Formula; Theory; Calculated E_gap [eV]
α-BaHfO₈P₂; mBJ; 6.7